First-principles data

Crystal, Case, Theory, Remark, Energy of the segregated solute minus that of the solute on a substitutional site in bulk Ru [eV]
manganese at the Σ7 (21-30)[0001] symmetric tilt grain boundary in hcp ruthenium, "substituting on the most open Ru site, one solute atom per 0.61 nm²", r²SCAN, this method missed its lab check, -0.72